Simulation summary

## CaAg3Zn2 (space group Cmmm)
PBEsol results
remark: without LO-TO splitting
highest Γ-point phonon frequency: 218 cm^-1

## Al4PAs2Sb (space group I-42m), +1% [100] uniaxial strain
GFN1-xTB (tight binding) results
lowest optical phonon frequency at Γ (imaginary shown as negative): 44.43 cm^-1

## Li2Mg2AlGaO6 (space group C2)
optB86b-vdW results
remark: doubtful: it includes the strain energy of another functional's geometry
formation enthalpy: -2.7 eV/atom

## B3 MgTe
PET-OMAD-S (machine-learned potential) results
κl,avg (300 K): 9.602 W/(m·K)
lattice thermal conductivity (κxx + κyy + κzz)/3 at 300 K with one isotope per element: 9.897 W/(m·K)